First-principles data

formula & symmetry & method & remark & electron effective mass [mₑ] \\
\hline
As$_{4}$BaMg$_{4}$Sr & C2/m & WC & doubtful & 0.33 \\